DFT results

[TM] Sr₃Ti₂O₆ (space group I4/mmm), N_O center (next to 1 Ti), 16.7% N doping: DOS within ~0.4 eV of EF = 0.270 states/eV per atom
[vdW-DF2] Sc6ZnSe5 (space group C2/m), neutral Sc vacancy (site 2 of 2), 36-atom cell: DOS within ~0.4 eV of EF = 0.484 states/eV per atom
[v2-sregTM] Nb3Rh (space group Pm-3n): DOS within ~0.4 eV of EF = 0.909 states/eV per atom
[HSEsol] ordered Ta₁.₅Nb₀.₅WRu (space group Pmm2), Va_Ru⁰ center, 32-atom supercell: DOS within ~0.4 eV of EF = 0.364 states/eV per atom